{"compound": "gaseous CuCl(py)", "system": "name: chloro(pyridine)copper", "method": "ωB97X-D3(BJ)", "energy of zero-point vibrations [eV]": 2.532}